Calculated properties

AgSbSe (space group #62) by a search for surface states (r²SCAN+rVV10) → computed intrusion of empty surface bands into the bulk gap 0.00 eV, computed extension of filled surface states into the gap from the valence band edge 0.00 eV, computed portion of the bandgap spanned by surface states 0.00 eV